- trigonal Ta₂C [No. 164], Re(Ta) center: r2SCAN (remark: not checked against measurements) dissolution energy of Re with elemental bulk Re and Ta as reference states 1.40 eV
- clean monoclinic HfO₂(1̄11) surface, band of the umbrella of CH3 bonded to N (mixed with the antisymmetric deformation of CH3 bonded to Si; 4 modes per cell) at the reacting site after the step SiMe2(NMe2)2 → SiMe2(NMe2)* + NMe2*, 1.3 nm² cell: r2SCAN+rVV10 (remark: such values missed their lab check in r2SCAN+rVV10; the product may have lower forms) harmonic vibrational frequency of the band's lowest mode 1407 cm⁻¹, harmonic vibrational frequency of the band's highest mode 1453 cm⁻¹